Mg6Pd2Cu (space group P-3m1); DFT-r2SCAN; magnitude of e²qQ/h at the Cu site: 4.45 MHz; highest zero-field quadrupole resonance frequency of the Cu nuclei: 2.23 MHz
LaRuPtGa2 (space group P4/nmm); DFT-r2SCAN; magnitude of e²qQ/h at the Ru site: 179 MHz; highest zero-field quadrupole resonance frequency of the Ru nuclei: 53.6 MHz